When Mg₂CdZnO₄ in Cm, #8 is calculated with PBEsol, the mean electron mass is 0.21 m_e. When Li₃PrSb₂ in P-3m1, #164 is calculated with HSE06 (remark: doubtful: the run may have ended in a false, metastable or unconverged electronic or spin state), the density of states within about 0.4 eV of the Fermi level is 0.457 states/eV per atom, the spin polarisation near the Fermi level is 77.17 % and the largest spin moment on one atom is 2.226 μB. When a Cd₂HgS₃(010) slab in Cmc2₁, #36 (7.2 Å film) is calculated with HSE06, the calculated band gap is 2.28 eV. When Ir_Zr⁰ in Zr₄MoIr₃ in I4/mmm, #139 (32-atom cell, from the pure elements) is calculated with vdW-DF2 (remark: doubtful: it includes the strain energy of another functional's geometry), the defect formation energy is 1.52 eV. When the (110) surface of GaNbO4 in Pnc2 (8.5 Å film) is calculated with r2SCAN, the surface energy is 1.33 J/m2. When a Ta₂AuAl(110) slab in P4/mmm, #123 (6.0 Å film) is calculated with BEEF-vdW, the density of states within about 0.2 eV of the Fermi level is 0.954 states/eV per atom. When V₃Fe₂ in P4/mmm, #123 is calculated with PBEsol, the bulk modulus is 231 GPa. When a Sn₂Ge₃Se₂Te₃(11-20) slab in R3m, #160 (8.3 Å film) is calculated with SCAN, the electron affinity is 4.11 eV. When a KCuS(001) slab in Pnma, #62 (15.5 Å film) is calculated with HSE06, the ionization energy is 4.49 eV. We ran HSE06 on Ru_Ge⁰ in LaNiRuGe₂ in I-4m2, #119 (25-atom cell, from the pure elements) (remark: doubtful: it includes the strain energy of another functional's geometry) and found that its defect formation energy is 2.39 eV. When the (10-10) surface of Ti2Co3Ge in P63/mmc (8.3 Å film) is calculated with LDA, the calculated band gap is 0.00 eV. We ran HSE06 on the (10-10) surface of Ca2Pd3Sb in P63/mmc (4.8 Å film) and found that its work function is 2.92 eV.